Computed values

Crystal & Space group & Case & Functional & Remark & Result \\
\hline
monoclinic HfO$_2$ & P2$_1$/c & fluorine–fluorine complex ($\mathrm{F_{O}}$–$\mathrm{F_{O}}$), global-minimum configuration found for each charge state & DD-r²SCAN & the pair may not be bound; not checked against measurements & trap level E$_t$ − E$_v$ (0/2+) 5.71 eV; pressure coefficient of ε(+2/0) − E$_V$ -9 meV/GPa; rate of change with pressure of E$_C$ − E$_T$ for the (+2/0) level 17 meV/GPa \\
4H-SiC & - & magnesium incorporated on the silicon sublattice ($\mathrm{Mg_{Si}}$), global-minimum configuration found for each charge state & r2SCAN & not checked against measurements & trap level E$_t$ − E$_v$ (-/0) 0.53 eV; pressure coefficient of ε(0/-1) − E$_V$ 1 meV/GPa; rate of change with pressure of E$_C$ − E$_T$ for the (0/-1) level 1 meV/GPa \\